Task: estimate the HSE06 ΔSCF on r2SCAN geometries result for a Ga atom (neighbours O at 1.82, 1.82, 1.86 and 1.87 Å; nearest metal Zn at 3.05 Å; 2.47 Å from the defect) at interstitial H (charge +1; as a hydroxyl; nearest metals Ga at 2.5 Å, Zn at 2.5 Å, Zn at 2.5 Å, Zn at 2.6 Å and Ga at 3.0 Å) in amorphous InGaZnO4 (remark: not checked against measurements; a learned potential made the glass; without the cell's charged background, about 0.2 eV higher per unit of positive charge).
Answer: core-electron binding energy shift ΔCEBE of Ga 2p from the Ga mean in the defect-free film 0.38 eV